{"formula": "In-Ga-Zn oxide (amorphous, 1:2:1 metal atomic ratio)", "case": "Ga atom (bonded to 4 O; 3.40 Å from the defect) at interstitial H (charge +1; as a hydroxyl; nearest metals Ga at 2.5 Å, Zn at 2.5 Å, Zn at 2.6 Å, In at 2.8 Å and Ga at 3.0 Å)", "xc": "HSE06 on r2SCAN geometries", "remark": "such values missed their lab check; a learned potential made the glass", "quadrupole coupling C_Q of ⁷¹Ga [MHz]": 15.2}